DFT results

We ran HSE06 on InB4P3As2 (R3m) (at 1.5 gigapascals) and found that its theoretical energy band gap is 0.0 eV.

We ran HSE06+D3(BJ) on H2AlBr5 (P1) and found that its theoretical energy band gap is 5.5 eV.

We ran optB88-vdW on Y4CS2 (Cmmm) and found that its theoretical energy band gap is 0.0 eV.

We ran CAM-B3LYP on Li5NbO5 (C2/m) and found that its theoretical energy band gap is 7.9 eV.

When Hf3Se2 (I4/mmm) (+1.5% uniaxial strain along [110], other dimensions held) is calculated with rVV10, the theoretical energy band gap is 0.0 eV.

We ran OFR2 on Sc2NiAg (Fm-3m) and found that its theoretical energy band gap is 0.0 eV.

When TiPt2Se6 (P-3m1) (at 8 gigapascals) is calculated with LDA (VWN), the theoretical energy band gap is 0.0 eV.

When BeZn2Te3 (P3m1) (at 1 gigapascals) is calculated with HSEsol, the theoretical energy band gap is 2.6 eV.

When strontium diazenide (I4/mmm) is calculated with HSE06, the theoretical energy band gap is 0.0 eV.

When Ag2HgSiTe4 (I-42m) is calculated with HSE12, the theoretical energy band gap is 1.0 eV.

When CaNiZn4 (P-6m2) is calculated with BLYP, the theoretical energy band gap is 0.0 eV.

We ran r²SCAN on ZrTiNi (P4/nmm) and found that its theoretical energy band gap is 0.0 eV.